Calculated properties

Compound, Case, Theory, Shortest Mo-Ru distance from the solute [angstrom], Shortest Mo-Al distance from the solute [angstrom], net atomic charge of the Mo solute (Bader) [e], Magnetic moment of the Mo solute (Hirshfeld) [μ_B], Voronoi polyhedral volume of the Mo solute atom [Å³]
Mo substituting for Al at the Σ3 (111)[1-10] symmetric tilt grain boundary in CsCl-type RuAl, "most stable site, one solute atom per 0.62 nm²", r2SCAN meta-GGA, 2.51, 3.01, 0.84, 0.00, 14.6